Q: What does PBEsol on r2SCAN+rVV10 geometries give for a free-standing (100) film of 6 cation layers cut from polar orthorhombic (Pca21) ZrO2 (polar axis c, 1×2 cell, bare, doped with 1 Ba for Zr and 1 O vacancy per 51 Å² cell, dopants in the second cation layer) (remark: not checked against measurements; includes a lasting rearrangement of the host)?
A: The E_sol per Ba (rocksalt BaO → monoclinic ZrO2) is 0.471 eV per Ba and the vacuum-level step change ΔΔE_vac (doped minus undoped, dopant side minus opposite side) is -0.03 eV.

Task: estimate the r2SCAN+rVV10 result for zinc blende ZnO with Se on 8.33% of the anion sites (stress-free, Zn48O44Se4 cell) (remark: not checked against measurements).
Answer: a-axis length 4.622 Å

Task: estimate the PBEsol on rescaled r2SCAN geometries result for O bound to the Zr vacancy in ZrC (Fm-3m, cubic) (O next to 5 Zr, host C displaced off the lattice sites) (remark: not checked against measurements; the lone vacancy reconstructs, with host C displaced off the lattice sites).
Answer: interstitial O–vacancy binding energy without zero-point correction (positive = attractive) 4.34 eV and zero-point-corrected vacancy binding energy E_bind of interstitial O (ZPE from r2SCAN, positive when binding is favorable) 4.33 eV

Q: What does HSE06 on r2SCAN geometries give for an O atom (bonded to 2 In, 1 Ga and 1 Zn; 3.38 Å from the defect) at interstitial H (charge +1; as a hydroxyl; nearest metals Ga at 2.6 Å, Zn at 2.6 Å, In at 2.7 Å, In at 2.7 Å and In at 2.7 Å) in amorphous In-Ga-Zn-O (In:Ga:Zn = 2:3:1) (remark: such values missed their lab check; a learned potential made the glass; the structure isn't a minimum in HSE06; includes a lasting rearrangement of the glass)?
A: The ¹⁷O quadrupolar coupling constant C_Q is 3.39 MHz.